Calculated properties

MGGAC run on ordered CdGeP₀.₅As₁.₅ [C2], Si at the As position (site 1 of 2), site fraction 1/12 finished: net spin moment of the cell = 0.999 μB, largest spin moment on one atom = 0.192 μB
HSE run on SrCuMnGe2 [I-4m2], (100) surface, 6.3 Å film finished: theoretical band gap = 0.00 eV
DFT-LDA run on RuIrCo₄(0 1 0) [Amm2], film 7.8 angstroms in thickness finished: magnetic moment = 1.13 μB/atom
r2SCAN+D3(BJ) run on V₂AlN(112̄0) [P6₃/mmc], film 5.7 angstroms in thickness finished: surface energy = 2.95 J/m2
GGA-PBEsol run on Cs2MgSnTe4 [I-42m], (100) surface, 9.0 Å film finished: ionization potential = 5.34 eV
HSE run on CsLiPbSe₂, (001)-cut slab, around 10 Å in thickness, indices relative to the ordered structure's axes, outermost Cs exchanged for Tl finished: theoretical smallest direct gap = 1.688 eV
PET-OMat-S (machine-learned potential) run on Ga₆P₃AsSb₂ [P3m1], neutral vacancy on the Ga sublattice (site 4 of 6), 36-atom cell, chemical potentials of the pure elements finished: formation energy = 3.61 eV
vdW-DF3-opt2 run on HfSnGe₂O₈(1 0 0) [Cmmm], film 9.7 angstroms in thickness finished: ionization potential = 7.97 eV
AM05 run on Mn5Si3-type Y₅Si₃, Co at the Si position, site fraction 1/12 finished: density of states within about 0.4 eV of the Fermi level = 0.753 states/eV per atom
HSE run on ordered In₀.₂Al₀.₈P₀.₈As₀.₂(1 0 0) [Imm2], film 7.9 angstroms in thickness finished: surface energy = 0.85 J/m2
HSE run on Sr2Pt3Sn [R-3m], K substituting for Sr, 1 in 8 finished: density of states within about 0.4 eV of the Fermi level = 0.335 states/eV per atom
PET-OMat-S (machine-learned potential) run on FePt2 [I41/amd], (101) surface, 7.6 Å film finished: surface energy = 2.28 J/m2
TASK run on K₃ReH₆(1 1 0) [Fm3̄m], film 9.0 angstroms in thickness finished: electron affinity = 0.91 eV
DFT-LDA run on ordered MoSSe₀.₅Te₀.₅ [Pm], two-dimensional crystal, 2 ML (remark: doubtful) finished: electron affinity = 4.05 eV
DFT-LDA run on CuAl₃(112̄0) [R3̄m], film 4.2 angstroms in thickness finished: density of states within about 0.2 eV of the Fermi level = 0.439 states/eV per atom
r2SCAN+rVV10 run on AgRhGeS₄ [Imma], neutral vacancy on the Rh sublattice, calculated in a cell of 28 atoms (remark: doubtful: the moment doesn't fit the electron count, so bands are partly filled on this k-mesh) finished: net spin moment of the cell = 2.234 μB, largest spin moment on one atom = 0.227 μB
r²SCAN run on Ag₅Cu(0 1 0) [Amm2], film 5.6 angstroms in thickness finished: surface energy = 1.10 J/m2
HSE06+D3 run on Ag₂TeI₆ [R3̄] finished: lattice constant a = 7.446 Å, lattice constant c = 20.66 Å, density = 5.550 g/cm³, mean distance to the nearest neighbour = 2.954 Å, mean distance from Ag to its 6 nearest neighbours = 3.065 Å
WC run on BaAu₂Ga₂ [I4/mmm] (remark: doubtful: it includes the strain energy of another functional's geometry) finished: formation energy = -0.57 eV/atom
r2SCAN+SOC run on AgCu3Zn4 [P4/mmm], neutral Zn-on-Cu antisite (site 3 of 3), 32-atom cell, from the pure elements (remark: doubtful: it includes the strain energy of another functional's geometry) finished: formation energy = 0.21 eV
HSE run on Y₃Pt₂Ni [P4/mmm] finished: formation energy = -1.01 eV/atom
r²SCAN run on Y₂Rh₂Zn [C2/c] finished: formation energy = -0.80 eV/atom
SG4 run on Pb7S5Se2 [P-1], (100) surface, 8.2 Å film finished: theoretical band gap = 1.13 eV
vdW-DF3-opt1 run on TiW₇ [P4̄m2], Ag at the Ti position, site fraction 1/4 finished: density of states within about 0.4 eV of the Fermi level = 0.651 states/eV per atom
SOGGA run on In₃AsSb₂ [Cm], Te at the Sb position (next to 5 In and 1 Sb), site fraction 1/8 (remark: doubtful: it includes the strain energy of another functional's geometry) finished: substitution energy = -0.56 eV
r²SCAN run on Ca₃Pt₇Al₂ [C2/m], neutral vacancy on the Pt sublattice (7-fold site), 36-atom cell, chemical potentials of the pure elements finished: formation energy = 2.40 eV
HSE run on BaPdI₄O₁₂ [P1], F at the O position (site 4 of 12), F doping level: 8.33% finished: lattice constant a = 5.944 Å, lattice constant b = 7.413 Å, lattice constant c = 8.542 Å, mean distance from the doped site to its nearest neighbour = 2.401 Å, change in volume per atom = 3.735 %
SG4 run on PdAu2In6 [Immm], (001) surface, 13.7 Å film finished: theoretical band gap = 0.00 eV
GGA-PBEsol run on Hf₂Si (dihafnium silicide) [I4/mcm], Fe at the Hf position, site fraction 1/16 finished: density of states within about 0.4 eV of the Fermi level = 0.549 states/eV per atom, spin polarisation near the Fermi level = 7.18 %, net spin moment of the cell = 1.648 μB, largest spin moment on one atom = 1.956 μB
GGA-PBEsol run on ordered Ge₀.₁₂₅Si₀.₈₇₅ [R3̄m], N at the Ge position, +0.8% (0001) biaxial strain ({111} of the parent cubic lattice), 1 out of 4 replaced finished: lattice constant a = 4.953 Å, lattice constant c = 24.10 Å, mean distance from the doped site to its 6 nearest neighbours = 2.235 Å, change in volume per atom = -2.819 %
r2SCAN+rVV10 run on Zr₅Te₄ [I4/m] finished: density of states within about 0.4 eV of the Fermi level = 0.632 states/eV per atom
HSE run on MgCd₂S₂Te [P3m1] finished: formation energy = -0.89 eV/atom